Simulation summary

Formula  Space group  Functional  Remark  Result
Cu3VS3Se  R3m  PET-MAD-S 1.6 (machine-learned potential)  -  C44 32.56 GPa; polycrystalline Poisson's ratio ν (Hill average) 0.267; polycrystalline longitudinal sound velocity 4.282 km s⁻¹; aggregate shear-wave velocity VS 2.415 km s⁻¹; elastic Debye temperature θD 293.5 K
VIrGa  I4mm  MACE-MPA-0 (machine-learned potential)  -  C44 88.73 GPa; polycrystalline Poisson's ratio ν (Hill average) 0.297; polycrystalline longitudinal sound velocity 4.877 km s⁻¹; aggregate shear-wave velocity VS 2.621 km s⁻¹; elastic Debye temperature θD 361.4 K
Ti2ZnGa  P4/mmm  SevenNet-0 (machine-learned potential)  -  C44 53.99 GPa; polycrystalline Poisson's ratio ν (Hill average) 0.380; polycrystalline longitudinal sound velocity 5.247 km s⁻¹; aggregate shear-wave velocity VS 2.307 km s⁻¹; elastic Debye temperature θD 311.3 K
Ca2AuSn  P4/mmm  PET-OMAD-S (machine-learned potential)  -  C44 33.77 GPa; polycrystalline Poisson's ratio ν (Hill average) 0.290; polycrystalline longitudinal sound velocity 3.409 km s⁻¹; aggregate shear-wave velocity VS 1.855 km s⁻¹; elastic Debye temperature θD 211.2 K
ordered In0.8Al0.2N  I-4m2  DFT-PBEsol  -  C44 87.81 GPa; polycrystalline Poisson's ratio ν (Hill average) 0.317; empirical-model Hv 9.227 GPa; polycrystalline longitudinal sound velocity 5.954 km s⁻¹; aggregate shear-wave velocity VS 3.080 km s⁻¹; elastic Debye temperature θD 422.5 K
In7P4As2Sb  R3m  DFT-PBEsol  -  C44 23.92 GPa; polycrystalline Poisson's ratio ν (Hill average) 0.300; empirical-model Hv 4.064 GPa; polycrystalline longitudinal sound velocity 4.264 km s⁻¹; aggregate shear-wave velocity VS 2.278 km s⁻¹; elastic Debye temperature θD 251.2 K
Sc2AuIn  P4/mmm  PET-MAD-S 1.6 (machine-learned potential)  -  C44 45.53 GPa; polycrystalline Poisson's ratio ν (Hill average) 0.318; polycrystalline longitudinal sound velocity 3.837 km s⁻¹; aggregate shear-wave velocity VS 1.981 km s⁻¹; elastic Debye temperature θD 239.6 K
ScRh2PtB  P4/mmm  PET-OMat-S (machine-learned potential)  -  C44 49.39 GPa; polycrystalline Poisson's ratio ν (Hill average) 0.324; polycrystalline longitudinal sound velocity 5.310 km s⁻¹; aggregate shear-wave velocity VS 2.707 km s⁻¹; elastic Debye temperature θD 371.8 K
HfPtZn2  F-43m  hybrid DFT (HSE06)  -  C44 67.78 GPa; polycrystalline Poisson's ratio ν (Hill average) 0.402
VNi2Zn  P4/mmm  MACE-MPA-0 (machine-learned potential)  -  C44 105.4 GPa; polycrystalline Poisson's ratio ν (Hill average) 0.313; polycrystalline longitudinal sound velocity 5.677 km s⁻¹; aggregate shear-wave velocity VS 2.959 km s⁻¹; elastic Debye temperature θD 429.4 K
ordered InP0.4As0.4Sb0.2  I-4m2  PET-OMAD-S (machine-learned potential)  -  C44 33.28 GPa; polycrystalline Poisson's ratio ν (Hill average) 0.303; empirical-model Hv 3.728 GPa; polycrystalline longitudinal sound velocity 4.047 km s⁻¹; aggregate shear-wave velocity VS 2.151 km s⁻¹; elastic Debye temperature θD 235.0 K
ScZn3AlO6  R3m  MACE-MPA-0 (machine-learned potential)  -  C44 43.36 GPa; polycrystalline Poisson's ratio ν (Hill average) 0.342; polycrystalline longitudinal sound velocity 7.005 km s⁻¹; aggregate shear-wave velocity VS 3.431 km s⁻¹; elastic Debye temperature θD 506.5 K
Pt2Rh3Al5  P4/mmm  MACE-MPA-0 (machine-learned potential)  doubtful: the cell is unstable against strain in DFT  C44 88.69 GPa; polycrystalline Poisson's ratio ν (Hill average) 0.394
ordered Fe3Sn0.5Ge0.5  P4/mmm  PET-OMat-S (machine-learned potential)  -  C44 94.62 GPa; polycrystalline Poisson's ratio ν (Hill average) 0.278; polycrystalline longitudinal sound velocity 4.786 km s⁻¹; aggregate shear-wave velocity VS 2.653 km s⁻¹; elastic Debye temperature θD 375.7 K
Ba2SrInN  P4/mmm  MACE-MPA-0 (machine-learned potential)  -  C44 21.64 GPa; polycrystalline Poisson's ratio ν (Hill average) 0.282; polycrystalline longitudinal sound velocity 3.292 km s⁻¹; aggregate shear-wave velocity VS 1.815 km s⁻¹; elastic Debye temperature θD 185.2 K
KTlI2  R3m  PET-OMat-S (machine-learned potential)  -  C44 6.64 GPa; polycrystalline Poisson's ratio ν (Hill average) 0.306; polycrystalline longitudinal sound velocity 2.038 km s⁻¹; aggregate shear-wave velocity VS 1.077 km s⁻¹; elastic Debye temperature θD 99.86 K
SrAgZn  P4/nmm  PET-MAD-S 1.6 (machine-learned potential)  -  C44 21.96 GPa; polycrystalline Poisson's ratio ν (Hill average) 0.308; polycrystalline longitudinal sound velocity 3.176 km s⁻¹; aggregate shear-wave velocity VS 1.673 km s⁻¹; elastic Debye temperature θD 188.1 K
Cd5S2SeTe2  I-4m2  Stillinger-Weber (force field)  -  C44 32.26 GPa; polycrystalline Poisson's ratio ν (Hill average) 0.271; polycrystalline longitudinal sound velocity 3.936 km s⁻¹; aggregate shear-wave velocity VS 2.207 km s⁻¹; elastic Debye temperature θD 238.4 K
Ru2CuAl  P4/mmm  PET-OMAD-S (machine-learned potential)  -  C44 149.6 GPa; polycrystalline Poisson's ratio ν (Hill average) 0.322; polycrystalline longitudinal sound velocity 5.908 km s⁻¹; aggregate shear-wave velocity VS 3.025 km s⁻¹; elastic Debye temperature θD 431.9 K
MgTiIrIn  F-43m  N12  -  C44 85.55 GPa; polycrystalline Poisson's ratio ν (Hill average) 0.343
Ni2PtMn  P4/mmm  MACE-MPA-0 (machine-learned potential)  -  C44 131.8 GPa; polycrystalline Poisson's ratio ν (Hill average) 0.283; polycrystalline longitudinal sound velocity 5.340 km s⁻¹; aggregate shear-wave velocity VS 2.936 km s⁻¹; elastic Debye temperature θD 415.9 K
ScRuNiIn  F-43m  hybrid DFT (HSE06)  -  C44 89.15 GPa; polycrystalline Poisson's ratio ν (Hill average) 0.287; polycrystalline longitudinal sound velocity 5.464 km s⁻¹; aggregate shear-wave velocity VS 2.988 km s⁻¹; elastic Debye temperature θD 396.1 K
NiRu3Cu8  P-3m1  PET-OMat-S (machine-learned potential)  -  C44 55.43 GPa; polycrystalline Poisson's ratio ν (Hill average) 0.328; polycrystalline longitudinal sound velocity 5.166 km s⁻¹; aggregate shear-wave velocity VS 2.616 km s⁻¹; elastic Debye temperature θD 378.0 K
BaPdGa  P-6m2  SevenNet-l3i5 (machine-learned potential)  -  C44 13.03 GPa; polycrystalline Poisson's ratio ν (Hill average) 0.398; polycrystalline longitudinal sound velocity 3.034 km s⁻¹; aggregate shear-wave velocity VS 1.248 km s⁻¹; elastic Debye temperature θD 138.1 K
ScGaAlN3  I4mm  PET-OMat-S (machine-learned potential)  -  C44 179.7 GPa; polycrystalline Poisson's ratio ν (Hill average) 0.224; polycrystalline longitudinal sound velocity 8.882 km s⁻¹; aggregate shear-wave velocity VS 5.295 km s⁻¹; elastic Debye temperature θD 808.7 K
cobalt(II) metaphosphate  P-31m  hybrid DFT (HSE06)  not the ground state  C44 69.08 GPa; max. atomic spin moment ms 2.749 Bohr magnetons; polycrystalline Poisson's ratio ν (Hill average) 0.260; polycrystalline longitudinal sound velocity 8.806 km s⁻¹; aggregate shear-wave velocity VS 5.018 km s⁻¹; elastic Debye temperature θD 809.1 K
Ca2LaAgF8  I4/mmm  PET-MAD-S 1.6 (machine-learned potential)  -  C44 33.43 GPa; polycrystalline Poisson's ratio ν (Hill average) 0.299; polycrystalline longitudinal sound velocity 5.270 km s⁻¹; aggregate shear-wave velocity VS 2.820 km s⁻¹; elastic Debye temperature θD 384.0 K
Ta2NbNi  P4/mmm  MACE-MPA-0 (machine-learned potential)  -  C44 34.95 GPa; polycrystalline Poisson's ratio ν (Hill average) 0.398; polycrystalline longitudinal sound velocity 4.452 km s⁻¹; aggregate shear-wave velocity VS 1.836 km s⁻¹; elastic Debye temperature θD 243.3 K
ordered Mg0.25Hg0.75S  P-4m2  PET-MAD-S 1.6 (machine-learned potential)  -  C44 21.99 GPa; polycrystalline Poisson's ratio ν (Hill average) 0.382; polycrystalline longitudinal sound velocity 3.459 km s⁻¹; aggregate shear-wave velocity VS 1.510 km s⁻¹; elastic Debye temperature θD 173.1 K
ordered ZnS0.8Se0.2  I-4  Stillinger-Weber (force field)  -  C44 31.28 GPa; polycrystalline Poisson's ratio ν (Hill average) 0.339; polycrystalline longitudinal sound velocity 5.201 km s⁻¹; aggregate shear-wave velocity VS 2.569 km s⁻¹; elastic Debye temperature θD 313.3 K
ScAu5  P-62m  DFT-PBEsol  -  C44 31.01 GPa; polarization-averaged intraband plasma energy 5.382 eV; basal-plane Drude plasma energy ħω_p 4.650 eV; intraband plasma frequency ωp (E ∥ c) 6.607 eV; product of resistivity and electron mean free path, averaged over directions 12.10 10⁻¹⁶ Ω m²; bulk resistivity × MFP, basal plane 14.08 10⁻¹⁶ Ω m²
Y2LiSb4  P-4m2  PET-OMAD-S (machine-learned potential)  -  C44 26.55 GPa; polycrystalline Poisson's ratio ν (Hill average) 0.274; polycrystalline longitudinal sound velocity 3.875 km s⁻¹; aggregate shear-wave velocity VS 2.161 km s⁻¹; elastic Debye temperature θD 245.8 K